Calculated properties

compound & symmetry & case & functional & cubic anharmonic force as a percentage of the harmonic force at classical thermal displacements & percentage of the inverse lifetime of heat-carrying phonons due to four-phonon collisions & coherences' conductivity κ$_C$ as a percentage of total lattice thermal conductivity \\
\hline
Zn2Ge3O8 & P4332 & at 600 K & r²SCAN & 18 & 7 & 14 \\